Simulation summary

Crystal, Symmetry, Case, Theory, Remark, Result
BaSrPd2Te2, Pc, -, r2SCAN meta-GGA, -, hole mass (harmonic mean over directions) 0.450 m_e; energy of mixing from BaPdTe and SrPdTe in the I41md structure 6.764 meV/atom
Ti3AlO(110) surface, No. 63, 8.7 Å thin film, DFT (PBEsol), -, surface energy 2.3 J/m2
Cu2CrS4, -, sheet, vdW-DF2, -, electron affinity 5.3 eV
A15 Nb3Al, Pm-3n, -, r²SCAN-L, -, density of states within about 0.4 eV of the Fermi level 1.291 states/eV per atom
PtCu2Al, No. 119, "Cu_Pt⁰, 32 atoms per supercell, pure elements as reference", DFT (PBEsol), -, formation energy 1.3 eV
Fe8Al2Si(001) surface, No. 12, 5.3 Å thin film, HSE06 hybrid DFT, doubtful: it includes the strain energy of another functional's geometry, surface energy 1.7 J/m2
CsPbBiCl6, P312, "(11-20) surface, 7.3 Å film", r2SCAN meta-GGA, -, ionization energy 7.1 eV
CrVMoO7, No. 2, "Ti_Cr, substitution level 1/4", HSE06 hybrid DFT, -, theoretical widest gap near the Fermi level 1.994 eV; theoretical gap between filled and empty levels 1.994 eV; net spin moment of the cell 10 μB; largest spin moment on one atom 2.561 μB
Ti2Ni3Cu, P-3m1, "(11-20) surface, 8.3 Å film", DFT (PBEsol), -, surface energy 2.0 J/m2
ZnPbSe2, No. 123, -, DFT (PBEsol), -, refractive index at 193 nm 1.143; extinction coefficient at 193 nm 1.706
In4S3Se3, No. 6, "Sn_In (site 3 of 8), substitution level 1/16", rVV10, -, theoretical widest gap near the Fermi level 0.304 eV; theoretical gap between filled and empty levels 0.000 eV
Sr3RhIn3Sn2, P-62m, "(10-10) surface, 20.0 Å film", r2SCAN meta-GGA, doubtful, density of states within about 0.2 eV of the Fermi level 0.622 states/eV per atom